Computed values

Task: estimate the r2SCAN result for the (010) surface of RbTlAu2I4 (I222) (12.8 Å film).
Answer: calculated band gap 2.98 eV

Task: estimate the PBEsol result for Ti6Si3N2 (C2/m).
Answer: energy of formation -1.02 eV/atom

Task: estimate the MS1 result for Al2YBiO6 (Cm).
Answer: mean electron mass 0.52 m_e

Q: What does MACE-MPA-0 (machine-learned potential) give for Ga4BP4Sb (R3m)?
A: The energy of formation is -0.13 eV/atom.

Task: estimate the r2SCAN result for the (001) face of ScSe2 (C2/m) (10.4 Å film).
Answer: calculated smallest direct gap 1.440 eV

Task: estimate the PBEsol result for a neutral Ga vacancy (site 2 of 2) in Ga6InN7 (R3) (28-atom cell).
Answer: net spin moment of the cell 3 μB and largest spin moment on one atom 0.449 μB

Task: estimate the DD-RSH-CAM result for Rb3MnH5 (I4/mcm) (remark: not the ground state).
Answer: calculated widest gap near the Fermi level 5.190 eV, calculated gap between filled and empty levels 5.190 eV and largest spin moment on one atom 3.976 μB

Task: estimate the r2SCAN result for a neutral S antisite on the Te site (site 2 of 3) in Sn4S5Te3 (Pm) (24-atom cell).
Answer: density of states within about 0.4 eV of the Fermi level 0.117 states/eV per atom

Task: estimate the MACE-MPA-0 (machine-learned potential) result for a neutral Ga vacancy (site 2 of 3) in Al5Ga3P7As (R3m) (48-atom cell, from the pure elements).
Answer: defect formation energy 3.30 eV

Task: estimate the r2SCAN+D3(BJ) result for a sheet of NpSeO5 (P21/m) (1 layer).
Answer: electron affinity 5.79 eV

Q: What does PBEsol give for CdMgO2 (Pmmn)?
A: The energy of formation is -1.86 eV/atom.

Task: estimate the PET-OMat-S (machine-learned potential) result for a neutral P-on-In antisite (site 6 of 7) in In7P3AsSb3 (Cm) (42-atom cell, from the pure elements).
Answer: defect formation energy 1.85 eV